r²SCAN gives Sc5Mg2Pd2In (P4/mbm) a volume-normalized absorption cross section of a small nanosphere in water (400–700 nm) of 23 μm²/μm³ and a volume-normalized absorption cross section of a small nanosphere in water (700–1350 nm) of 7.1 μm²/μm³. r²SCAN predicts that Ba2Ga3Al4Ge (P-4m2) has a volume-normalized absorption cross section of a small nanosphere in water (400–700 nm) of 11 μm²/μm³ and a volume-normalized absorption cross section of a small nanosphere in water (700–1350 nm) of 4.7 μm²/μm³. r²SCAN gives Y2AcS4 (Cmcm) a volume-normalized absorption cross section of a small nanosphere in water (400–700 nm) of 3.6 μm²/μm³ and a volume-normalized absorption cross section of a small nanosphere in water (700–1350 nm) of 18 μm²/μm³. r²SCAN gives CaAu2Ga (P63/mmc) a volume-normalized absorption cross section of a small nanosphere in water (400–700 nm) of 32 μm²/μm³ and a volume-normalized absorption cross section of a small nanosphere in water (700–1350 nm) of 3.4 μm²/μm³.